formula  symmetry  case  theory  remark  result  lab value
SnGeO2  P4mm  -4.5% biaxial strain in the (001) plane, other dimensions held  r2SCAN+rVV10  -  calculated electronic band gap 0.00 eV  -
tetragonal Ca$_{2}$RuRhGe$_{2}$  P-4m2  -  GGA-PBEsol  -  bulk modulus 76 GPa  -
Zn4STe3  R3m  -  PET-OMat-S (machine-learned potential)  -  ΔH$_{f}$ -0.51 eV atom⁻¹  -
monoclinic CaMg$_{5}$La$_{4}$  P2/m  -  HSE  -  ΔH$_{f}$ 0.03 eV atom⁻¹  -
orthorhombic BaZnIn$_{2}$Ge  Imm2  -  GGA-PBEsol  without LO-TO splitting  ω$_{max}$(Γ) 192 cm^-1  -
hexagonal BaBi  P-6m2  -  GGA-PBEsol  -  lowest optical-branch frequency at the BZ center (negative for an imaginary mode) 55.93 cm^-1  -
Sn5Ge2Si3  R3m  -  AM05  -  atomic volume 27.9 Å³/atom  -
Ba2Br5  Ibam  -0.75% biaxial strain in the (001) plane  HSE12s  -  atomic volume 32.7 Å³/atom  -
rhombohedral Ga$_{3}$Al$_{2}$P$_{2}$N$_{3}$  R3m  -  DFT-LDA  -  mean density of states in a window of roughly ±0.2 eV centred on E$_{F}$ 0.079 states/eV per atom  -
orthorhombic ordered Hf$_{0.25}$Zr$_{0.75}$N  Pmmm  -  r²SCAN  without LO-TO splitting  ω$_{max}$(Γ) 524 cm^-1  -
orthorhombic Mo$_{2}$PtRh  Pmm2  -  BEEF-vdW  -  mean density of states in a window of roughly ±0.2 eV centred on E$_{F}$ 0.634 states/eV per atom; average v$_{F}$ 4.895 10⁵ m/s  -
ZnSe  -  -  HSE  -  calculated E$_{g}$^dir 2.511 eV  band gap 2.7 eV (zincblende, 298 K)
rhombohedral ordered Cd$_{0.75}$Hg$_{0.25}$Te  R3m  ε_[1-100] = +2.25%, uniaxial  HSE  -  lowest optical-branch frequency at the BZ center (negative for an imaginary mode) 21.63 cm^-1  -
Sc2SSe2  Immm  -  DFT-LDA  -  lowest optical-branch frequency at the BZ center (negative for an imaginary mode) 111.2 cm^-1  -
alpha-Li$_{2}$O  -  shear strain of +2.25% between the [001] and [110] directions  GGA-PBEsol  -  calculated E$_{g}$^dir 5.308 eV  -
orthorhombic MoAg$_{3}$  Pmmm  -  HSE  -  lowest optical-branch frequency at the BZ center (negative for an imaginary mode) 57.12 cm^-1  -
monoclinic Cu$_{2}$ZnSnSe$_{3}$Te  Cm  +2.4% biaxial strain parallel to (001)  HSE  doubtful  calculated E$_{g}$^dir 0.534 eV  -
tetragonal BeO  P4$_{2}$/mnm  +4.5% (110) biaxial strain, out-of-plane dimension fixed  optPBE-vdW  -  E$_{strain}$ 42.75 meV atom⁻¹; half-trace of the in-plane stress tensor (compression negative) 19.36 GPa  -
tetragonal K$_{3}$In$_{2}$Br$_{5}$  I4/mmm  shear strain of +1.12% between the [110] and [001] directions  GGA-PBEsol  -  E$_{strain}$ 0.050 meV atom⁻¹; shear stress 0.041 GPa  -
TlCdSbCl6  P312  -  MGGAC  -  orientationally averaged effective hole mass (harmonic average) 1.537 m0  -
triclinic AsSe$_{5}$F  P1  -  rVV10  -  bulk modulus 18 GPa  -
tetragonal La$_{2}$TiNbGe$_{2}$  P-4m2  -1% biaxial strain parallel to (001)  MACE-MPA-0 (machine-learned potential)  -  E$_{strain}$ 1.763 meV atom⁻¹; half-trace of the in-plane stress tensor (compression negative) -1.237 GPa  -
Li2AlGaI8  C2  -  GGA-PBEsol  doubtful: it relaxed to a cell whose proportions differ from the given one's by over 8%  ΔH$_{f}$ -0.99 eV atom⁻¹  -
tetragonal LaScOs  P4/nmm  -  PET-MAD-S 1.6 (machine-learned potential)  doubtful: it relaxed to a cell whose proportions differ from the given one's by over 8%  elastic tensor component C$_{44}$ 21.90 GPa; ν$_{VRH}$ 0.373; longitudinal wave speed c$_{L}$ in a polycrystal 3.529 km/s; transverse acoustic velocity v$_{T}$ in polycrystalline form 1.589 km/s; Debye temperature Θ$_{D}$ from the average sound velocity 187.8 K  -
NbNi2  Immm  +2.4% biaxial strain in the (001) plane  LDA (VWN)  -  mean density of states in a window of roughly ±0.2 eV centred on E$_{F}$ 0.744 states/eV per atom; average v$_{F}$ 3.526 10⁵ m/s  -
hexagonal NaAgLiSb  P6$_{3}$mc  -  GGA-PBEsol  -  atomic volume 21.3 Å³/atom  -
rhombohedral CsRbSrTe$_{2}$O$_{8}$  R3m  -  GGA-PBEsol  without LO-TO splitting  ω$_{max}$(Γ) 821 cm^-1  -
orthorhombic LaSc$_{2}$InN$_{4}$  Pmmm  cell parameters taken from YSc$_{2}$InN$_{4}$  r²SCAN  -  mean density of states in a window of roughly ±0.2 eV centred on E$_{F}$ 0.040 states/eV per atom  -
tetragonal YFe$_{2}$Ga$_{2}$C  P4/mmm  -  HSE  -  bulk modulus 167 GPa  -
Cs2KPdCl5F  Cm  -  vdW-DF2  -  atomic volume 30.5 Å³/atom  -
tetragonal Zr$_{2}$TiCu  P4/mmm  +3% biaxial strain parallel to (100)  r²SCAN  -  mean density of states in a window of roughly ±0.2 eV centred on E$_{F}$ 0.775 states/eV per atom; average v$_{F}$ 2.781 10⁵ m/s; E$_{strain}$ 19.92 meV atom⁻¹; half-trace of the in-plane stress tensor (compression negative) 5.377 GPa  -
trigonal Sc$_{2}$InN$_{3}$  P-3m1  at p = 4 GPa  GGA-PBEsol  -  atomic volume 11.4 Å³/atom  -